Calculated properties

CoCl₂ + Al(C₂H₅)₃ → Co(C₂H₅)Cl + Al(C₂H₅)₂Cl (gas-phase ligand exchange) by collision-limit rate theory on PW6B95-D3(BJ)//ωB97X-D3(BJ) (remark: not checked against measurements; no saddle was found, and the real rate may be far lower; one step's saddle wasn't found in DFT; the pair may be trapped as a complex) → upper limit to log₁₀ k at 100 °C (high-pressure limit, k in cm³ molecule⁻¹ s⁻¹) -9.5, upper limit to log₁₀ k at 200 °C (high-pressure limit, k in cm³ molecule⁻¹ s⁻¹) -9.5, upper limit to log₁₀ k at 300 °C (high-pressure limit, k in cm³ molecule⁻¹ s⁻¹) -9.5, upper limit to log₁₀ k at 400 °C (high-pressure limit, k in cm³ molecule⁻¹ s⁻¹) -9.4
TaH(CH₃O)₄ + BH₃ → TaH₂(CH₃O)₃ + BH₂OCH₃ (gas-phase ligand exchange) by collision theory for hard spheres 5 Å across (remark: not checked against measurements; no saddle was found, and the real rate may be far lower; the pair may be trapped as a complex) → upper limit to log₁₀ k at 100 °C (high-pressure limit, k in cm³ molecule⁻¹ s⁻¹) -9.2, upper limit to log₁₀ k at 200 °C (high-pressure limit, k in cm³ molecule⁻¹ s⁻¹) -9.2, upper limit to log₁₀ k at 300 °C (high-pressure limit, k in cm³ molecule⁻¹ s⁻¹) -9.1, upper limit to log₁₀ k at 400 °C (high-pressure limit, k in cm³ molecule⁻¹ s⁻¹) -9.1